Crystal; Symmetry; Theory; Result
B2Rh5Sc2Zr; P4/mbm; r²SCAN; "N_3d(E_F) of Sc in states/(eV·Sc atom) 0.14; N_4d(E_F) of Zr in states/(eV·Zr atom) 0.19; N_4d(E_F) of Rh in states/(eV·Rh atom) 0.20; N_2p(E_F) of B in states/(eV·B atom) 0.11"
AgIrAsO6; P-31c; r²SCAN; "N_4d(E_F) of Ag in states/(eV·Ag atom) 0.63; N_5d(E_F) of Ir in states/(eV·Ir atom) 0.87; N_4s(E_F) of As in states/(eV·As atom) 0.025; N_4p(E_F) of As in states/(eV·As atom) 0.030; N_2p(E_F) of O in states/(eV·O atom) 0.22"
CoFeGaGe; F-43m; r²SCAN; "N_3d(E_F) of Fe in states/(eV·Fe atom) 0.44; N_3d(E_F) of Co in states/(eV·Co atom) 0.40; N_4s(E_F) of Ga in states/(eV·Ga atom) 0.030; N_4p(E_F) of Ga in states/(eV·Ga atom) 0.087; N_4s(E_F) of Ge in states/(eV·Ge atom) 0.040; N_4p(E_F) of Ge in states/(eV·Ge atom) 0.090"
GaMnPd5; P4/mmm; r²SCAN; "N_3d(E_F) of Mn in states/(eV·Mn atom) 0.23; N_4d(E_F) of Pd in states/(eV·Pd atom) 0.38; N_4s(E_F) of Ga in states/(eV·Ga atom) 0.074; N_4p(E_F) of Ga in states/(eV·Ga atom) 0.31"
Mg6Rh5Ir; Immm; r²SCAN; "N_4d(E_F) of Rh in states/(eV·Rh atom) 0.63; N_5d(E_F) of Ir in states/(eV·Ir atom) 0.71"
Al12Cu7Mg2; P-6; r²SCAN; "N_3d(E_F) of Cu in states/(eV·Cu atom) 0.063; N_3p(E_F) of Al in states/(eV·Al atom) 0.23"
SbSn3; P4/mmm; r²SCAN+rVV10; "N_5s(E_F) of Sn in states/(eV·Sn atom) 0.086; N_5p(E_F) of Sn in states/(eV·Sn atom) 0.41; N_5s(E_F) of Sb in states/(eV·Sb atom) 0.042; N_5p(E_F) of Sb in states/(eV·Sb atom) 0.61"
Fe2Pt5Rh2; Fmmm; r²SCAN; "N_3d(E_F) of Fe in states/(eV·Fe atom) 0.39; N_4d(E_F) of Rh in states/(eV·Rh atom) 1.06; N_5d(E_F) of Pt in states/(eV·Pt atom) 0.51"
CuLaZn; P-62m; r²SCAN; "N_5d(E_F) of La in states/(eV·La atom) 1.34; N_4f(E_F) of La in states/(eV·La atom) 0.18; N_3d(E_F) of Cu in states/(eV·Cu atom) 0.094; N_3d(E_F) of Zn in states/(eV·Zn atom) 0.010"
FePt4Si3Y2; P-4m2; r²SCAN; "N_4d(E_F) of Y in states/(eV·Y atom) 0.40; N_3d(E_F) of Fe in states/(eV·Fe atom) 0.23; N_5d(E_F) of Pt in states/(eV·Pt atom) 0.30; N_3p(E_F) of Si in states/(eV·Si atom) 0.26"
Mo2NbW3; Imma; r²SCAN; "N_4d(E_F) of Nb in states/(eV·Nb atom) 0.36; N_5d(E_F) of W in states/(eV·W atom) 0.31; N_4d(E_F) of Mo in states/(eV·Mo atom) 0.33"
As2P3TeY6; C2/m; r²SCAN; "N_4d(E_F) of Y in states/(eV·Y atom) 0.27; N_4s(E_F) of As in states/(eV·As atom) 0.001; N_4p(E_F) of As in states/(eV·As atom) 0.055; N_3p(E_F) of P in states/(eV·P atom) 0.045; N_5s(E_F) of Te in states/(eV·Te atom) 0.001; N_5p(E_F) of Te in states/(eV·Te atom) 0.052"